Simulation summary

formula & space group & case & theory & calculated E$_{g}$^QP (G₀W₀) [eV] \\
\hline
SnMoO$_{4}$F$_{2}$ & #2 & - & G0W0@r2SCAN & 4.98 \\
Lu$_{5}$Bi$_{3}$S$_{12}$ & #11 & - & G0W0@r2SCAN & 2.77 \\
Cd$_{6}$Zn(SH)S$_{6}$Cl & #8 & - & G0W0@r2SCAN & 2.86 \\
RbSi$_{3}$BP$_{4}$ & #11 & - & G0W0@r2SCAN & 2.68 \\
CsKSe$_{2}$ & #26 & - & G0W0@r2SCAN & 3.06 \\
Rb2LiAlAs2 & Ibam & - & G0W0@r2SCAN & 2.61 \\
TaReO$_{6}$ & #85 & - & G0W0@r2SCAN & 2.23 \\
LiLa$_{3}$SiS$_{7}$ & #173 & against: water & G0W0@r2SCAN & 3.23 \\
TlIn$_{3}$(BO$_{3}$)$_{4}$ & #167 & - & G0W0@r2SCAN & 4.55 \\
CsNaSe$_{2}$ & #26 & - & G0W0@r2SCAN & 2.92 \\
La$_{4}$Y$_{2}$O$_{9}$ & #12 & - & G0W0@r2SCAN & 5.71 \\
Mg3WN4 & Pmc21 & - & G0W0@r2SCAN & 5.04 \\